First-principles data

MgSnSeTe (P4/mmm), under uniaxial strain of +0.75% in the [110] direction by DFT (LDA) → volume 25.9 Å³/atom
CdZn5O6 (P3m1), at the lattice parameters of MgZn5O6 by DFT-PBEsol → shear modulus (Hill average) 19.22 GPa, Young's modulus (Hill average) 55.55 GPa, elastic constant C11 206.4 GPa, elastic constant C12 152.1 GPa, elastic constant C13 143.9 GPa
LaPbGe (P-6m2) by PBEsol+SOC → density of states within about 0.2 eV of the Fermi level 0.610 states/eV per atom, mean Fermi velocity 5.028 10⁵ m/s
ZrSiO4 (zirconium(IV) silicate) (C2) by HSE03 → theoretical smallest direct gap 6.075 eV